Computed values

ordered Sr0.5Ca0.5CoO2 (P4/mmm), (2,2) superlattice by DFT (PBE) → formation energy -1.84 eV/atom